Computed values

1. niobium tungsten ruthenium oxide (Nb<sub>2</sub>WRuO<sub>8</sub>) in Cmmm, (010) surface, slab thickness = 3.4 Å: LDA (remark: doubtful: a missing or small moment may come from starting with too little spin, or none) work function φ 6.55 eV
2. intermetallic PtAu<sub>3</sub>(11-20) surface in P-6m2, slab thickness = 4.2 Å: HISS work function φ 4.88 eV
3. MnFe2PdNi2, (110) film, about 7 Å thick: PBEsol work function φ 4.58 eV
4. Sc4IrCu2Zn in R-3m, (10-10) surface, 6.6 Å film: r2SCAN+D3(BJ)-ATM work function φ 3.43 eV
5. LuOBr, tellurium-on-bromine substitution in a sheet, with 12.5% tellurium: PBEsol (remark: doubtful) work function φ 5.73 eV
6. niobium silicide (Nb<sub>3</sub>Si<sub>2</sub>) in P4/mbm, (100) surface, slab thickness = 16.8 Å: r2SCAN+SOC work function φ 4.27 eV
7. MnBiSe2Br, (001) film, about 13 Å thick, with In for the outermost Bi: HSE12 (remark: doubtful: this k-mesh is coarse for a metal) work function φ 5.50 eV
8. silver sulfide (AgS<sub>2</sub>) in Fmmm, sheet, 3-layer: HSE06+D3(BJ) work function φ 5.57 eV
9. Ti3Ir2NiIn2Al in Amm2, (010) surface, 12.6 Å film: r2SCAN-L work function φ 4.31 eV
10. intermetallic Ag<sub>2</sub>GaAl<sub>6</sub>(100) surface in C2/m, slab thickness = 12.7 Å: r2SCAN-L work function φ 4.03 eV
11. intermetallic U<sub>2</sub>Pd<sub>2</sub>In(100) surface in P4/mbm, slab thickness = 11.2 Å: SOGGA work function φ 3.29 eV
12. intermetallic Mg<sub>2</sub>Zn<sub>3</sub>Al<sub>2</sub>, (010) film, approximately 10 Å thick, indexed in the ordered unit cell, with Ag on the outermost Mg sites: HISS (remark: doubtful) work function φ 4.41 eV
13. FeNi5 in P4/mmm, (110) surface, 5.2 Å film: SOGGA work function φ 4.86 eV
14. copper arsenide (Cu<sub>4</sub>As) in I4/m, (110) surface, slab thickness = 4.1 Å: PBEsol work function φ 4.39 eV
15. Mg3Y3IrZn2 in P-62m, (10-10) surface, 12.3 Å film: HSE06 work function φ 2.99 eV
16. Ti2Mo2Ru in I4/mmm, (110) surface, 8.7 Å film: rev-vdW-DF2 work function φ 4.64 eV